| Formula | Case | Method | Remark | NQCC C_Q for ¹⁷O [MHz] |
|---|---|---|---|---|
| amorphous InGaZnO₄ | O atom (bonded to 2 In and 1 Zn; 2.91 Å from the defect) at an O vacancy holding two H (charge +2; as one H on metal and a hydroxyl; the missing O was bonded to 3 In and 1 Zn; nearest metals In at 2.0 Å, In at 2.3 Å, In at 2.4 Å, Zn at 2.4 Å and Zn at 3.0 Å) | HSE06 on r²SCAN geometries | such values missed their lab check; a learned potential made the glass | 5.36 |